Computed values

Formula, Symmetry, Functional, Remark, Result
BaPtTe, P63/mmc, r2SCAN+rVV10, "may be too low, without LO-TO splitting", highest phonon frequency 173 cm-1
BaVO6P, P21/c, r2SCAN, -, highest phonon frequency 1153 cm-1; highest longitudinal phonon frequency at gamma 1153 cm-1; mean phonon frequency 443 cm-1; Debye temperature of the mean phonon frequency 850 K; widest phonon gap 153 cm-1; zero point energy 82.4 meV/atom